At the MACE-MPA-0+D3(BJ) (machine-learned potential) level, BaCaSb4O12 (P-31m) (biaxially strained by -0.8% in the (0001) plane) shows a strain energy of 1.696 meV atom⁻¹ and a ⟨σ∥⟩ (tension positive) of -2.315 GPa.